Relaxed structures from a DFT study of the reaction Sb (adatom) + As (top layer) → Sb (top layer) + As (adatom) (an adatom's exchange into the top layer) on clean InAs(110)

They can include metastable forms and reference structures, such as a clean host or a free molecule. Learned potentials proposed many of the starting structures, and made any amorphous part.

A slab (As30H12In30Sb, net moment 1 μB), relaxed in r2SCAN+rVV10 with the first 24 atoms held:
73
Lattice="12.9031 0 0 0 12.1652 0 0 0 25" pbc="T T F"
H 0 1.01 6
H 4.301 1.01 6
H 8.602 1.01 6
H 0 7.093 6
H 4.301 7.093 6
H 8.602 7.093 6
H 2.151 3.679 6.18
H 6.452 3.679 6.18
H 10.753 3.679 6.18
H 2.151 9.761 6.18
H 6.452 9.761 6.18
H 10.753 9.761 6.18
In 0 0 7.429
In 4.301 0 7.429
In 8.602 0 7.429
As 2.151 4.562 7.429
As 6.452 4.562 7.429
As 10.753 4.562 7.429
In 0 6.083 7.429
In 4.301 6.083 7.429
In 8.602 6.083 7.429
As 2.151 10.645 7.429
As 6.452 10.645 7.429
As 10.753 10.645 7.429
In 2.15 2.937 9.514
In 6.46 2.951 9.541
In 10.744 2.952 9.541
In 2.15 9.026 9.533
In 6.46 9.034 9.538
In 10.744 9.035 9.538
As 4.307 1.421 9.606
As 8.602 1.409 9.622
As 12.897 1.422 9.606
As 4.31 7.518 9.602
As 8.602 7.509 9.604
As 12.894 7.518 9.602
As 2.151 4.52 11.636
As 6.479 4.464 11.726
As 10.726 4.464 11.726
In 4.337 6 11.728
In 12.868 6 11.729
As 2.15 10.49 11.728
In 4.328 11.995 11.69
In 8.602 12.012 11.733
In 12.876 11.995 11.689
In 8.602 6.047 11.771
As 6.46 10.462 11.761
As 10.744 10.463 11.76
In 2.15 2.889 13.687
As 4.311 1.405 13.766
As 12.892 1.405 13.765
As 8.602 1.397 13.86
In 6.457 2.918 13.894
In 10.747 2.919 13.894
As 0.008 7.494 13.927
As 4.293 7.494 13.927
As 8.603 7.61 13.94
In 2.15 9.09 13.999
In 6.4 9.136 14.102
In 10.805 9.137 14.102
In 8.601 5.548 15.516
In 4.52 5.493 15.577
In 12.681 5.493 15.577
In 8.603 11.667 15.673
In 0.16 11.968 15.846
In 4.142 11.963 15.844
Sb 2.149 4.093 16.307
As 6.562 4.126 16.282
As 10.64 4.126 16.282
As 2.15 10.295 16.312
As 6.352 10.529 16.362
As 10.854 10.531 16.363
As 2.15 1.509 17.086

A slab (As30H12In30Sb, net moment 1 μB), relaxed in r2SCAN+rVV10 with the first 24 atoms held:
73
Lattice="12.9031 0 0 0 12.1652 0 0 0 25" pbc="T T F"
H 0 1.01 6
H 4.301 1.01 6
H 8.602 1.01 6
H 0 7.093 6
H 4.301 7.093 6
H 8.602 7.093 6
H 2.151 3.679 6.18
H 6.452 3.679 6.18
H 10.753 3.679 6.18
H 2.151 9.761 6.18
H 6.452 9.761 6.18
H 10.753 9.761 6.18
In 0 0 7.429
In 4.301 0 7.429
In 8.602 0 7.429
As 2.151 4.562 7.429
As 6.452 4.562 7.429
As 10.753 4.562 7.429
In 0 6.083 7.429
In 4.301 6.083 7.429
In 8.602 6.083 7.429
As 2.151 10.645 7.429
As 6.452 10.645 7.429
As 10.753 10.645 7.429
In 2.151 2.942 9.532
In 6.459 2.952 9.539
In 10.744 2.952 9.539
In 2.151 9.019 9.514
In 6.46 9.034 9.541
In 10.744 9.034 9.541
As 4.31 1.436 9.602
As 8.602 1.426 9.605
As 12.894 1.436 9.601
As 4.307 7.504 9.606
As 8.602 7.491 9.622
As 12.897 7.504 9.605
As 2.151 10.604 11.635
As 2.15 4.406 11.728
In 4.326 5.912 11.689
In 8.602 5.929 11.733
In 12.877 5.912 11.688
As 6.478 10.545 11.727
As 10.726 10.545 11.726
In 4.337 12.083 11.728
In 12.867 12.083 11.728
As 6.459 4.38 11.761
As 10.744 4.38 11.761
In 8.602 12.129 11.771
In 2.149 8.971 13.683
As 4.311 7.487 13.766
As 12.892 7.486 13.765
As 0.007 1.412 13.926
As 4.293 1.412 13.927
As 8.603 1.526 13.94
As 8.601 7.479 13.86
In 6.457 9 13.895
In 10.746 9 13.895
In 2.15 3.008 14
In 6.401 3.053 14.101
In 10.804 3.055 14.103
In 8.601 11.631 15.517
In 4.521 11.576 15.577
In 12.681 11.577 15.576
In 8.603 5.585 15.673
In 0.161 5.883 15.846
In 4.143 5.876 15.842
As 2.15 4.211 16.311
Sb 2.148 10.173 16.302
As 6.562 10.209 16.282
As 10.64 10.209 16.282
As 6.353 4.443 16.363
As 10.854 4.447 16.364
As 2.149 7.593 17.082
